{"compound": "Si", "system": "Os_i center, charge 0, spin 1, about Td symmetry, nucleus: Si with 4 Si at 2.35 to 2.36 Å, 8.17 Å from the atom with the most spin, mean of 12 alike", "method": "HSE06", "remark": "the isotropic part lacks core polarization", "²⁹Si Fermi contact term [MHz]": -1.40, "b(²⁹Si) (A∥ = a + 2b) [MHz]": -0.17}